Computed values

At the r2SCAN on HSE06 geometries level, a substitutional ruthenium impurity at the gallium site in wurtzite gallium(III) nitride (P63mc) (charge 0, spin 1/2, about Cs symmetry, nucleus: Ga with 4 N at 1.94 to 1.95 Å, 3.24 Å from the atom with the most spin, mean of 2 alike) shows a quadrupole coupling eQVzz/h of ⁶⁹Ga of -2.77 MHz and a net spin on the atom (in its Voronoi cell) of 0.011 electrons.